{"compound": "Zr6Rh5Pd", "space_group": "Immm, #71", "method": "DFT (r2SCAN)", "first-neighbor distance r(Zr–Rh) [Å]": 2.75, "first-neighbor distance r(Zr–Pd) [Å]": 2.85}
{"compound": "Ca2SnP", "space_group": "Cmcm, #63", "method": "r²SCAN+rVV10", "interband ε2 at 0.5 eV": 6.1, "interband ε2 at 0.75 eV": 9.0, "interband ε2 at 1 eV": 11, "interband ε2 at 1.25 eV": 11, "interband ε2 at 1.5 eV": 11, "interband ε2 at 2 eV": 15}